Calculated properties

FeB₃N₄ [P6̄m2, no. 187] was studied in r²SCAN, where its density of states within about 0.2 eV of the Fermi energy equals 0.153 states/eV per atom.
Within GGA-PBEsol, V₂CN [P4/mmm, no. 123] (at 8 GPa) is found to have a density of states within about 0.2 eV of the Fermi energy of 0.610 states/eV per atom and an average vF of 4.803 10⁵ m/s.
SnReSe₄ [P6̄m2, no. 187] was studied in r2SCAN+rVV10, where its density of states within about 0.2 eV of the Fermi energy equals 0.429 states/eV per atom.
Ag4Se3 [R-3m] was studied in GGA-PBEsol, where its density of states within about 0.2 eV of the Fermi energy equals 0.615 states/eV per atom.
Within LAK, TaNbCN [P4/mmm, no. 123] (+2.4% biaxial strain in the (001) plane) is found to have a density of states within about 0.2 eV of the Fermi energy of 0.424 states/eV per atom, an average vF of 8.474 10⁵ m/s, an E_strained − E_unstrained of 26.46 meV per atom and an average in-plane stress (tensile positive) of 15.54 GPa.
Within GGA-PBE, WReSe₄ [P6̄m2, no. 187] is found to have a density of states within about 0.2 eV of the Fermi energy of 0.533 states/eV per atom, a spin polarization around the Fermi energy of 26.14 % and a largest single-site spin moment (m_max) of 0.508 μ_B.
Within GGA-PBE, Na [Im-3m] is found to have a density of states within about 0.2 eV of the Fermi energy of 0.463 states/eV per atom and an average vF of 10.63 10⁵ m/s.
Within LDA, WC-type tantalum(IV) carbide is found to have a density of states within about 0.2 eV of the Fermi energy of 0.783 states/eV per atom and an average vF of 3.864 10⁵ m/s.
Within BLYP, Nb₂Ta₃Ru₃ [R3̄m, no. 166] (at 12 GPa) is found to have a density of states within about 0.2 eV of the Fermi energy of 1.035 states/eV per atom.
WMoCo₆ [P6̄m2, no. 187] (-0.5% biaxial strain in the (0001) plane) was studied in GGA-PBEsol, where its density of states within about 0.2 eV of the Fermi energy equals 0.794 states/eV per atom, its spin polarization around the Fermi energy equals -1.88 %, its largest single-site spin moment (m_max) equals 0.315 μ_B, its E_strained − E_unstrained equals 1.247 meV per atom and its average in-plane stress (tensile positive) equals -3.178 GPa.
HfVMn [Imma] (+2% uniaxial strain along [001]) was studied in GGA-PBE, where its density of states within about 0.2 eV of the Fermi energy equals 0.654 states/eV per atom, its E_strained − E_unstrained equals 2.885 meV per atom and its applied uniaxial stress (σ > 0 for tension) equals 3.118 GPa.
Within TPSS, Nb₂W₂Mo [Cm, no. 8] (-1.5% biaxial strain in the (001) plane) is found to have a density of states within about 0.2 eV of the Fermi energy of 0.513 states/eV per atom.
Within GGA-PBEsol, monostrontium ruthenate [I4/mcm, no. 140] (-2.4% biaxial strain in the (100) plane, other dimensions held) is found to have a density of states within about 0.2 eV of the Fermi energy of 0.561 states/eV per atom, a spin polarization around the Fermi energy of -17.75 % and a largest single-site spin moment (m_max) of 1.089 μ_B. As measured, unstrained SrRuO3 (perovskite, Pnma) has an ordered moment of 1.4 μB (for Ru, neutron diffraction).
Within WC, Nb2NAsO [P2/m] (at 6 GPa) is found to have a density of states within about 0.2 eV of the Fermi energy of 0.497 states/eV per atom.
Within PBE+D3(BJ), Pt₂SSe₂Te [Pm, no. 6] (-2.4% biaxial strain in the (100) plane) is found to have a density of states within about 0.2 eV of the Fermi energy of 0.255 states/eV per atom, an E_strained − E_unstrained of 13.78 meV per atom and an average in-plane stress (tensile positive) of -4.419 GPa.
CoNiGe₂ [Pmn2₁, no. 31] (+1% biaxial strain in the (001) plane) was studied in GGA-PBE, where its density of states within about 0.2 eV of the Fermi energy equals 0.416 states/eV per atom, its E_strained − E_unstrained equals 1.796 meV per atom and its average in-plane stress (tensile positive) equals 2.265 GPa.
BAlNSb [Pmm2, no. 25] (at 12 GPa) was studied in LAK, where its density of states within about 0.2 eV of the Fermi energy equals 0.189 states/eV per atom and its average vF equals 8.309 10⁵ m/s.
Within r²SCAN, WC-type vanadium(IV) carbide (-2% biaxial strain in the (0001) plane) is found to have a density of states within about 0.2 eV of the Fermi energy of 0.348 states/eV per atom, an average vF of 3.892 10⁵ m/s, a spin polarization around the Fermi energy of 0.62 %, a largest single-site spin moment (m_max) of 0.754 μ_B, an E_strained − E_unstrained of 14.89 meV per atom and an average in-plane stress (tensile positive) of -12.89 GPa.
Within TPSS, MoReS4 [P-6m2] is found to have a density of states within about 0.2 eV of the Fermi energy of 0.607 states/eV per atom.
Within r2SCAN+rVV10, WReSTe₃ [P3m1, no. 156] is found to have a density of states within about 0.2 eV of the Fermi energy of 0.418 states/eV per atom.
CeCdCuO₄ [I4mm, no. 107] (+0.5% uniaxial strain along [110]) was studied in GGA-PBEsol, where its density of states within about 0.2 eV of the Fermi energy equals 0.162 states/eV per atom, its E_strained − E_unstrained equals 0.201 meV per atom and its applied uniaxial stress (σ > 0 for tension) equals 1.263 GPa.
Within GGA-PBE, Ni₂GaBi [Pmn2₁, no. 31] (-0.8% biaxial strain in the (001) plane) is found to have a density of states within about 0.2 eV of the Fermi energy of 0.584 states/eV per atom, an E_strained − E_unstrained of 0.662 meV per atom and an average in-plane stress (tensile positive) of -0.725 GPa.
Within RPBE, ZrVMoSi₆ [P2, no. 3] is found to have a density of states within about 0.2 eV of the Fermi energy of 0.365 states/eV per atom.
Within r²SCAN, a 2D sheet of molybdenum(IV) telluride is found to have a density of states within about 0.2 eV of the Fermi energy of 0.214 states/eV per atom.
Within r²SCAN, tungsten tetraboride [Immm, no. 71] is found to have a density of states within about 0.2 eV of the Fermi energy of 0.077 states/eV per atom.
Within GGA-PBEsol, SiGe [I4̄m2, no. 119] (at 2 GPa) is found to have a density of states within about 0.2 eV of the Fermi energy of 0.354 states/eV per atom, an average vF of 13.36 10⁵ m/s and an enthalpy referenced to the hexagonal wurtzite (WZ) structure of 126.6 meV per atom.
RhCo [R3̄m, no. 166] (+1.6% uniaxial strain along [0001], other dimensions held) was studied in GGA-PBEsol, where its density of states within about 0.2 eV of the Fermi energy equals 1.505 states/eV per atom, its average vF equals 3.534 10⁵ m/s, its spin polarization around the Fermi energy equals -21.64 %, its largest single-site spin moment (m_max) equals 1.779 μ_B and its applied uniaxial stress (σ > 0 for tension) equals 6.625 GPa.
Within LDA, B₅N₂Sb₃ [Imm2, no. 44] is found to have a density of states within about 0.2 eV of the Fermi energy of 0.100 states/eV per atom.
Within GGA-PBE, TiNbO4 [I-4m2] (+1.6% biaxial strain in the (001) plane, other dimensions held) is found to have a density of states within about 0.2 eV of the Fermi energy of 0.595 states/eV per atom, a spin polarization around the Fermi energy of 74.59 %, a largest single-site spin moment (m_max) of 0.468 μ_B, an E_strained − E_unstrained of 8.099 meV per atom and an average in-plane stress (tensile positive) of 6.548 GPa.
Within GGA-PBE, tungsten monophosphide [P6̄m2, no. 187] (-3% biaxial strain in the (0001) plane) is found to have a density of states within about 0.2 eV of the Fermi energy of 0.341 states/eV per atom, an average vF of 7.557 10⁵ m/s, an E_strained − E_unstrained of 34.35 meV per atom and an average in-plane stress (tensile positive) of -13.03 GPa.
PdPtS2 [P-3m1] was studied in GGA-PBEsol, where its density of states within about 0.2 eV of the Fermi energy equals 0.434 states/eV per atom and its average vF equals 3.912 10⁵ m/s.
Na₂CrO₂ [Immm, no. 71] was studied in TPSS, where its density of states within about 0.2 eV of the Fermi energy equals 0.415 states/eV per atom, its spin polarization around the Fermi energy equals 70.52 % and its largest single-site spin moment (m_max) equals 3.148 μ_B.